Crystal	Space group	Case	Method	Result
Bi$_{2}$O$_{2}$Se (bismuth oxyselenide)	I4/mmm	(101)-oriented surface, 11.1 Å slab	DFT-PBEsol	mean distance to the closest neighbouring atom 2.354 Å; film thickness measured between the outermost atomic centers 9.614 Å; separation of the closest pair of atoms 2.158 Å
HfO2	P42/nmc	(100) surface, 5.4 Å film	DFT-PBE	mean distance to the closest neighbouring atom 2.062 Å; film thickness measured between the outermost atomic centers 3.874 Å; separation of the closest pair of atoms 2.041 Å
Cs1 Hg1 Se3 Y1 (110)	Cmcm	4.1 Å slab	DFT (r2SCAN)	mean distance to the closest neighbouring atom 2.755 Å; film thickness measured between the outermost atomic centers 3.230 Å; separation of the closest pair of atoms 2.468 Å
rock-salt hafnium nitride (001)	-	9.1 Å slab	DFT-PBE	mean distance to the closest neighbouring atom 2.209 Å; film thickness measured between the outermost atomic centers 6.928 Å; separation of the closest pair of atoms 2.140 Å
SnS	Pnma	(010) surface, 4.0 Å film	DFT-PBEsol	mean distance to the closest neighbouring atom 2.553 Å; film thickness measured between the outermost atomic centers 1.939 Å; separation of the closest pair of atoms 2.553 Å
Hg1 S5 Zn4 (11$\bar{2}$0)	R3m	7.7 Å slab	DFT-PBEsol	mean distance to the closest neighbouring atom 2.291 Å; film thickness measured between the outermost atomic centers 6.808 Å; separation of the closest pair of atoms 2.249 Å
9R-zinc sulfide (11$\bar{2}$0)	-	5.8 Å slab	DFT-PBE	mean distance to the closest neighbouring atom 2.292 Å; film thickness measured between the outermost atomic centers 4.107 Å; separation of the closest pair of atoms 2.261 Å
ε-Cu3Sn	Pmmn	(100) surface, 6.4 Å film	DFT (r2SCAN)	mean distance to the closest neighbouring atom 2.606 Å; film thickness measured between the outermost atomic centers 4.785 Å; separation of the closest pair of atoms 2.529 Å
Al1 N3 Sc2 (001)	Immm	18.5 Å slab	DFT-PBE	mean distance to the closest neighbouring atom 2.108 Å; film thickness measured between the outermost atomic centers 16.69 Å; separation of the closest pair of atoms 1.975 Å
theta-Al2O3	C2/m	(100) surface, 17.4 Å film	DFT-PBE	mean distance to the closest neighbouring atom 1.808 Å; film thickness measured between the outermost atomic centers 15.57 Å; separation of the closest pair of atoms 1.768 Å
Ge2 Pb1 Si1 (11$\bar{2}$0)	R3m	4.2 Å slab	DFT-PBEsol	mean distance to the closest neighbouring atom 2.470 Å; film thickness measured between the outermost atomic centers 3.071 Å; separation of the closest pair of atoms 2.376 Å
Ge1 Pt2 Si1 (010)	Pmc2$_{1}$	12.2 Å slab	DFT-PBE	mean distance to the closest neighbouring atom 2.419 Å; film thickness measured between the outermost atomic centers 10.70 Å; separation of the closest pair of atoms 2.338 Å
1T-SnSe2	P-3m1	sheet, 5 layers	PBE+D3(BJ)	mean distance to the closest neighbouring atom 2.729 Å; height difference Δz between the highest and lowest atoms 27.22 Å; mean layer spacing 6.007 Å
As2 Cu1 Ni1 Sr1 (100)	I$\bar{4}$m2	8.3 Å slab	DFT-PBEsol	mean distance to the closest neighbouring atom 2.486 Å; film thickness measured between the outermost atomic centers 6.743 Å; separation of the closest pair of atoms 2.276 Å
Bi1 Pd1 (11$\bar{2}$0)	P6$_{3}$/mmc	13.0 Å slab	DFT-PBE	mean distance to the closest neighbouring atom 2.818 Å; film thickness measured between the outermost atomic centers 10.79 Å; separation of the closest pair of atoms 2.759 Å
wurtzite CuCl	P63mc	(11-20) surface, 3.8 Å film	DFT-PBE	mean distance to the closest neighbouring atom 2.225 Å; film thickness measured between the outermost atomic centers 2.143 Å; separation of the closest pair of atoms 2.225 Å
WN	P63/mmc	(10-10) surface, 4.9 Å film	DFT-PBEsol	mean distance to the closest neighbouring atom 2.105 Å; film thickness measured between the outermost atomic centers 3.691 Å; separation of the closest pair of atoms 2.105 Å
AlF$_{3}$ (aluminum fluoride)	-	sheet	DFT-PBE	mean distance to the closest neighbouring atom 1.839 Å; height difference Δz between the highest and lowest atoms 1.990 Å; a-axis length 4.937 Å; average bond length from F to its 2 closest atoms 1.839 Å
ZrN	P63/mmc	(10-10) surface, 5.5 Å film	DFT-PBEsol	mean distance to the closest neighbouring atom 2.187 Å; film thickness measured between the outermost atomic centers 3.924 Å; separation of the closest pair of atoms 2.165 Å
Ag1 Au3 In1 (11$\bar{2}$0)	P3m1	4.6 Å slab	DFT-PBE	mean distance to the closest neighbouring atom 2.799 Å; film thickness measured between the outermost atomic centers 2.788 Å; separation of the closest pair of atoms 2.779 Å
Ti2CN	R-3m	(11-20) surface, 4.5 Å film	DFT-PBE	mean distance to the closest neighbouring atom 2.089 Å; film thickness measured between the outermost atomic centers 3.161 Å; separation of the closest pair of atoms 2.047 Å
NiAl (nickel monoaluminide)	R$\bar{3}$m	(10$\bar{1}$0)-oriented surface, 7.0 Å slab	DFT-PBEsol	mean distance to the closest neighbouring atom 2.360 Å; film thickness measured between the outermost atomic centers 5.301 Å; separation of the closest pair of atoms 2.325 Å
FeCoNi2	Pmmm	(110) surface, 4.0 Å film	DFT-PBEsol	mean distance to the closest neighbouring atom 2.373 Å; film thickness measured between the outermost atomic centers 1.957 Å; separation of the closest pair of atoms 2.353 Å
Cd1 P2 S6 Zn1	C2	sheet, 1L	PBE+D3(BJ)	mean distance to the closest neighbouring atom 2.163 Å; height difference Δz between the highest and lowest atoms 3.317 Å; a-axis length 6.067 Å
In (indium)	R$\bar{3}$m	(0001)-oriented surface, 14.2 Å slab	DFT-PBE	mean distance to the closest neighbouring atom 3.353 Å; film thickness measured between the outermost atomic centers 11.30 Å; separation of the closest pair of atoms 3.353 Å
Cd2 S4 Se1 Zn3 (11$\bar{2}$0)	R3m	7.9 Å slab	DFT-PBEsol	mean distance to the closest neighbouring atom 2.347 Å; film thickness measured between the outermost atomic centers 6.681 Å; separation of the closest pair of atoms 2.250 Å
Ga1 In1 O3 (0001)	R$\bar{3}$	4.7 Å slab	DFT (LDA)	mean distance to the closest neighbouring atom 1.975 Å; film thickness measured between the outermost atomic centers 3.024 Å; separation of the closest pair of atoms 1.971 Å
Zr2PtNi	Amm2	(010) surface, 10.1 Å film	DFT-PBEsol	mean distance to the closest neighbouring atom 2.642 Å; film thickness measured between the outermost atomic centers 8.408 Å; separation of the closest pair of atoms 2.574 Å
Ge1 O4 Sn1 (001)	I4$_{1}$/a	8.2 Å slab	DFT-PBE	mean distance to the closest neighbouring atom 1.854 Å; film thickness measured between the outermost atomic centers 7.434 Å; separation of the closest pair of atoms 1.808 Å
In1 N3 Sc2 (001)	Immm	19.2 Å slab	DFT-PBEsol	mean distance to the closest neighbouring atom 2.185 Å; film thickness measured between the outermost atomic centers 17.63 Å; separation of the closest pair of atoms 2.118 Å
YNi2B2C	I4/mmm	(100) surface, 7.1 Å film	DFT-PBE	mean distance to the closest neighbouring atom 1.835 Å; film thickness measured between the outermost atomic centers 5.497 Å; separation of the closest pair of atoms 1.458 Å
Al6 Co2 Cu1 Ir3 (10$\bar{1}$0)	P$\bar{3}$m1	10.9 Å slab	DFT-PBE	mean distance to the closest neighbouring atom 2.494 Å; film thickness measured between the outermost atomic centers 10.11 Å; separation of the closest pair of atoms 2.378 Å